Calculated properties

- Hf3Zr2MnGaSb2 in Amm2: PET-OMat-S (machine-learned potential) (remark: doubtful: the cell and its end members may not have kept one structure) alloy formation enthalpy from the P-62m parent compounds Hf$_3$Zr$_3$GaSb$_2$ and Hf$_3$Mn$_3$GaSb$_2$ 36.52 meV atom⁻¹